Simulation summary

DFT (r2SCAN) predicts that Sc2CoAl8 (space group P4/mmm) has an average Bader volume of Sc of 11.4 Å3, an average Bader volume of Co of 30.9 Å3 and an average Bader volume of Al of 15.8 Å3.